Simulation summary

* Nb9AsO25 in P4/n, +1.5% axial strain in the [110] direction: r2SCAN+rVV10 orientationally averaged effective hole mass (harmonic average) 3.473 m0, strain-induced change in total energy 2.031 meV/atom, σ_uniaxial (tensile > 0) 3.232 GPa
* SrGe3Te4 in Pm: revTPSS orientationally averaged effective hole mass (harmonic average) 0.214 m0, optical transition energy (median) 2.212 eV
* AuPF6 in Fm-3m: DFT-LDA (remark: doubtful) orientationally averaged effective hole mass (harmonic average) 3.295 m0
* HfTi2SnS8 in P3m1, pressurized to 1 GPa: r2SCAN+D3(BJ) orientationally averaged effective hole mass (harmonic average) 0.904 m0
* LiLuNiPb in F-43m, under biaxial strain of +1.5% in the (001) plane: rev-vdW-DF2 (remark: doubtful: the gap is so narrow that the bands may be inverted) orientationally averaged effective hole mass (harmonic average) 0.217 m0
* CaMgTeSO8 in P3m1: GGA-PBEsol (remark: doubtful) orientationally averaged effective hole mass (harmonic average) 3.507 m0
* C6Br6 in P21/c, in the unit cell of C6I6: r2SCAN+D4+SOC (remark: doubtful) orientationally averaged effective hole mass (harmonic average) 3.691 m0
* Ga2GeO5 in C2/c: r²SCAN (remark: doubtful) orientationally averaged effective hole mass (harmonic average) 2.202 m0
* PbSbF5 in Cc: rev-vdW-DF2 (remark: doubtful) orientationally averaged effective hole mass (harmonic average) 3.897 m0
* Ba2MgN6Si6O6 in R-3: GGA-PBEsol orientationally averaged effective hole mass (harmonic average) 2.980 m0
* In2AlAs3 in Imm2: mBJ orientationally averaged effective hole mass (harmonic average) 0.199 m0
* Ba2InGaO5 in Cm, under biaxial strain of +1% in the (001) plane: GGA-PBEsol (remark: doubtful) orientationally averaged effective hole mass (harmonic average) 4.300 m0
* AgAlSiTe4 in I-4, uniaxially strained by +2.4% along [001], zero transverse strain: SCAN+rVV10 orientationally averaged effective hole mass (harmonic average) 0.299 m0, strain-induced change in total energy 2.793 meV/atom, σ_uniaxial (tensile > 0) 1.254 GPa
* Ga4Al3Sb2As5 in R3m: r²SCAN (remark: doubtful: the gap is so narrow that the bands may be inverted) orientationally averaged effective hole mass (harmonic average) 0.186 m0
* Au4B4TeSSe6 in P1: GGA-PBEsol (remark: doubtful: the gap is so narrow that the bands may be inverted) orientationally averaged effective hole mass (harmonic average) 0.310 m0
* CsB3S5 in P1: optB88-vdW (remark: doubtful) orientationally averaged effective hole mass (harmonic average) 2.102 m0
* Pb2Ti4O9F2 in C2/m: GLLB-SC orientationally averaged effective hole mass (harmonic average) 2.147 m0
* C6H4BBrO2 in C2/c: r2SCAN+D3(BJ) (remark: doubtful) orientationally averaged effective hole mass (harmonic average) 2.723 m0
* Sc2Bi4O9 in C2/m: GGA-PBEsol orientationally averaged effective hole mass (harmonic average) 0.865 m0
* AlGaS2Se in Cmc21, under biaxial strain of +1.6% in the (010) plane: mTASK orientationally averaged effective hole mass (harmonic average) 0.953 m0
* C3H3BrN2S3 in P21/m: rVV10 orientationally averaged effective hole mass (harmonic average) 2.381 m0
* Li2BaSnO4 in I-42m: r²SCAN (remark: doubtful) orientationally averaged effective hole mass (harmonic average) 1.558 m0
* C4H10N2O4 in Pccn, under biaxial strain of +1% in the (010) plane: HISS (remark: doubtful) orientationally averaged effective hole mass (harmonic average) 2.924 m0
* MgZn5S6 in C222, -2% axial strain in the [001] direction: r²SCAN orientationally averaged effective hole mass (harmonic average) 0.506 m0, optical transition energy (median) 6.921 eV, strain-induced change in total energy 1.466 meV/atom, σ_uniaxial (tensile > 0) -1.087 GPa